DFT results

Br adsorbed on clean Si(100)-p(2×2) with tilted dimers, 5.1 atoms/nm², 1.18 nm² cell by RPBE//r²SCAN+rVV10 (remark: r2SCAN+rVV10 missed its lab check on level shifts) => shift of the vacuum level from the unmodified surface (against the potential deep in the slab) 0.38 eV
hydroxylated monoclinic HfO2(001), with 7.6 bridging OH per nm², after replacing 5.7 OH per nm² by Cl, 1.05 nm² cell by rev-vdW-DF2//r²SCAN+rVV10 => shift of the vacuum level from the unmodified surface (against the potential deep in the slab) 1.35 eV
AlN(10-10), with one OH on each top Al and one H on each top N, after replacing 2.2 OH per nm² by Cl, 0.93 nm² cell by RPBE//r²SCAN+rVV10 (remark: the starting surface has a lower form) => shift of the vacuum level from the unmodified surface (against the potential deep in the slab) 0.59 eV